{"formula": "monoclinic HfO₂(-111) hydroxylated to 2.3 bridged and 2.3 terminal OH groups/nm²", "case": "F atom (bonded to C; F-C 1.36 Å; one of 4 alike) of intact adsorbed hexafluorobutadiene, coverage 0.76 per nm²", "xc": "PBEsol ΔSCF on r²SCAN+rVV10 geometries", "remark": "not checked against measurements; a bond of the surface opens", "core-level F 1s binding-energy shift (relative to F bonded to C in gaseous C4F6, a mean over 4 such atoms) [eV]": -2.59}